## Hf<sub>3</sub>TaSe<sub>8</sub> [No. 164]
r2SCAN+D3(BJ) results
lattice parameter a: 3.687 Å
lattice constant c: 24.85 Å

## Pt<sub>3</sub>Ag<sub>5</sub> [No. 166], point defect Au<sub>Ag</sub> (site 1 of 3), 1 in 20
r2SCAN+D3(BJ) results
density of states within about 0.4 eV of the Fermi energy: 0.380 states/eV per atom

## In<sub>2</sub>AlP<sub>3</sub> [No. 4], point defect v<sub>P</sub> (q = 0) (next to 3 Al and 1 In), 24-atom cell
BEEF-vdW results
remark: doubtful
total magnetic moment per cell: 0.439 μB
maximum site-projected spin moment: 0.041 μB

## CuZn2P2O8 [P-1], (001) surface, 6.1 Å film
vdW-DF-C09 results
remark: doubtful: it includes the strain energy of another functional's geometry
surface energy per unit area: 0.60 J/m²